{"formula": "S substituted for the threefold N of a dangling bond backed by two Al and one Ga, near the interface of SiO2 with the polar faces of Al0.25Ga0.75N", "case": "depth 1.0 Å in the Al0.25Ga0.75N, N-polar (000-1) face against SiO2, interface 2", "xc": "DFT-HSE06", "remark": "one site in one model; this method missed its lab check", "thermodynamic charge-state transition energy (+1/0) from the valence band top of Al0.25Ga0.75N [eV]": 0.10}
{"formula": "Ga vacancy decorated with H near the interface of a Si3N4 overlayer on the polar faces of Al0.25Ga0.75N", "case": "3.2 Å inside Al0.25Ga0.75N from interface 1, where its (0001) metal face meets Si3N4", "xc": "TASK", "remark": "one site in one model; a metastable level in HSE06; the defect moves or rebonds away from this site; includes a wider rearrangement of the stack; the same calculation in HSE06 missed its lab check", "thermodynamic charge-state transition energy (+4/+3) from the valence band top of Al0.25Ga0.75N [eV]": 0.30, "thermodynamic charge-state transition energy (+3/+2) from the valence band top of Al0.25Ga0.75N [eV]": 0.03}
{"formula": "complex of one nitrogen vacancy and 2 hydrogen atoms near the interface of Al2O3 on Al0.25Ga0.75N(0001)", "case": "depth 1.5 Å in the Al0.25Ga0.75N, Ga-polar (0001) face against Al2O3, interface 1", "xc": "DFT-r2SCAN", "remark": "one site in one model; a metastable level in HSE06; the passivant doesn't stay bonded at the defect; the defect moves or rebonds away from this site; an unsure charge correction; its depth differs with its charge; the same calculation in HSE06 missed its lab check", "thermodynamic charge-state transition energy (+5/+4) from the valence band top of Al0.25Ga0.75N [eV]": 1.18, "thermodynamic charge-state transition energy (+4/+3) from the valence band top of Al0.25Ga0.75N [eV]": 0.90}
{"formula": "a Ga vacancy near the interface of pseudomorphic Al0.25Ga0.75N on GaN(0001)", "case": "1.0 Å into the Al0.25Ga0.75N from interface 2, the N face, (000-1), of GaN against Al0.25Ga0.75N, at a site bonded to 4 N", "xc": "DFT-HSE06", "remark": "one site in one model; the defect moves or rebonds away from this site; not converged with the cell's size; this method missed its lab check", "thermodynamic charge-state transition energy (+3/0) from the valence band top of Al0.25Ga0.75N [eV]": 0.98, "trap level (+3/0) below E_C of Al0.25Ga0.75N [eV]": 2.73}